Calculated properties

r2SCAN meta-GGA predicts that AcPd$_4$Al in Cmmm has a L* of 80, a color coordinate a* of 0.00, a CIELAB yellow-blue coordinate b* of 3 and a CIELAB chroma C* of 3.

r2SCAN shifted to the HSE06 gap predicts that Ca$_3$MgPa$_2$N$_6$ in C2/m has a principal index of refraction at λ = 589 nm with vibration direction 15° from c of 2.53, a refractive index at 589 nm for light polarized along b of 2.69 and a n (λ = 589 nm, E at 30° to a) of 2.70.

HSE06 hybrid DFT gives RbPb2CeCl8 in P2/m a computed smallest direct band-gap energy E$_g$,dir of 4.12 eV.

r2SCAN+rVV10 predicts that K$_2$NaRuCl$_6$ in C2/m has an average electron effective mass of 4.00 m₀.

r2SCAN+U shifted to the HSE06 gap gives Na$_3$Sr$_2$WO$_6$ in C2/m a n(0) of 1.92, an electronic part of the relative permittivity (ε$_{el}$) of 3.70, an index of refraction at 589 nm of 1.94, a birefringence Δn at long wavelengths of 0.068, a refractive-index anisotropy at 589 nm of 0.031 and an E$_{onset}$ (direct absorption, α = 1/μm) of 2.04 eV.

r2SCAN+rVV10 predicts that La$_4$ON$_2$ in R$\bar{3}$m has a Fermi-level density of states of 0.37 per eV per atom.

r2SCAN meta-GGA gives KAgO in I4/mmm an incompressibility of 34 GPa.

r2SCAN shifted to the HSE06 gap gives LiAlSi2O6·H2O in P1 a principal refractive index at 589 nm approximately along b* of 1.50, a n (λ = 589 nm, E at 3° to a) of 1.51 and a principal index of refraction at λ = 589 nm with vibration direction 8° from c of 1.51.

r2SCAN+rVV10 gives CsTl$_2$InCl$_6$ in R$\bar{3}$ an electric field gradient (EFG) V$_{zz}$ at indium nuclei of -0.35 ×10²¹ V/m², a η of the EFG at In of 0.00, a magnitude of the In quadrupole coupling constant of 6.44 MHz, a highest zero-field quadrupole resonance frequency of the In nuclei of 1.07 MHz, an electric field gradient (EFG) V$_{zz}$ at chlorine nuclei of 10.1 ×10²¹ V/m² and a η of the EFG at Cl of 0.32.

r2SCAN meta-GGA predicts that La$_8$CoNi$_2$Ru in P2/m has an average volume per atom of 30.8 Å^3/atom.

r2SCAN+U predicts that PbIn$_2$CrF$_8$ in P$\bar{1}$ has a formation energy per atom of -2.54 eV/atom.

r2SCAN meta-GGA gives Y4Rh2Zn5 in P2/m an average volume per atom of 20.9 Å^3/atom.

r2SCAN meta-GGA gives RhRuSe$_4$ in P2$_1$/c a free-carrier plasma frequency of 2.50 eV, an RMS Fermi velocity of 2.81 ×10⁵ m/s, a figure of merit ρ$_{0λ}$ of 24.0 ×10⁻¹⁶ Ω m², a lowest free-carrier plasma energy of 2.13 eV, a largest intraband plasma frequency of 2.68 eV and a product of resistivity and electron mean free path along the most favourable axis of 21.6 ×10⁻¹⁶ Ω m².

r2SCAN meta-GGA gives ScNiRh$_2$ in P4/mmm a free-carrier plasma frequency of 5.16 eV, an RMS Fermi velocity of 3.83 ×10⁵ m/s, a figure of merit ρ$_{0λ}$ of 7.79 ×10⁻¹⁶ Ω m², a lowest free-carrier plasma energy of 5.12 eV, a largest intraband plasma frequency of 5.18 eV and a product of resistivity and electron mean free path along the most favourable axis of 7.61 ×10⁻¹⁶ Ω m².

r2SCAN+rVV10 predicts that CaN$_2$I$_2$ in C2/m has a formation energy per atom of -1.11 eV/atom.

r2SCAN meta-GGA gives Rh$_3$Zn$_7$ in C2/m a mean net atomic charge of Rh from Bader analysis of -0.64 e and a mean net atomic charge of Zn from Bader analysis of 0.27 e.